compound	space group	method	result
monoclinic Rb3Tm2BiTe6	C2/m, #12	r²SCAN+rVV10	effective mass of electrons 0.91 m₀
Y2Cu4Ge3Si	P-4m2	r²SCAN	unscreened plasma energy of the conduction electrons 4.74 eV; unscreened plasma energy (minimum over polarisation directions) 4.36 eV; lowest plasmon energy 15.82 eV; absorptance averaged over the solar spectrum in the opaque limit 41 %; T_vis of a 10 nm film 24 %; spectral extent of optical hyperbolicity 0.00 eV